Calculated properties

Ru(0001), with a quarter layer of O in hcp hollows (2×2), N atom (bonded to 2 C and Hf, and to Ru of the surface; one of 2 alike) of intact adsorbed Hf(NEtMe)4, coverage 0.57 per nm² by PBEsol ΔSCF on r2SCAN+rVV10 geometries (remark: not checked against measurements) → core-level N 1s binding-energy shift (relative to N bonded to 2 C and Hf in gaseous Hf(NEtMe)4, after adding the adsorbate-free surface's work function) 0.49 eV
planar-constrained hexagonal h-ZnO doped with Hf on 2.08% of cation sites and charge-balanced by 2.08% cation vacancies, stress-free, one quasi-random Zn46HfO48 cell by r2SCAN+rVV10 → effective coordination of Zn atoms 4.3, average length of bonds to Zn 2.014 Å, effective coordination of Hf atoms 4.9, average length of bonds to Hf 2.009 Å, effective coordination of O atoms 4.2, average length of bonds to O 2.014 Å
gas-phase oxidative addition of Si2H6 to Ir(Me-amd)(CO)2, giving Ir(Me-amd)(SiH3)2(CO)2, Me-amd: N,N'-dimethylacetamidinate by ωB97M-V//ωB97X-D3(BJ) (remark: this method missed its lab check on transition metals' reaction enthalpies) → ΔrH(298 K) -112.7 kJ mol⁻¹, reaction free energy ΔG at 100 °C and 1 bar -48.5 kJ mol⁻¹, reaction free energy ΔG at 200 °C and 1 bar -31.1 kJ mol⁻¹, reaction free energy ΔG at 300 °C and 1 bar -13.9 kJ mol⁻¹, reaction free energy ΔG at 400 °C and 1 bar 3.2 kJ mol⁻¹
bixbyite indium(III) oxide, N(O), net spin 2 μB at charge +3 and 1 μB at charge +2 by r2SCAN (remark: the host also self-traps holes; such barriers missed their lab check, and real ones can be far lower) → classical hole capture barrier at charge +2 from the configuration coordinate diagram 0.09 eV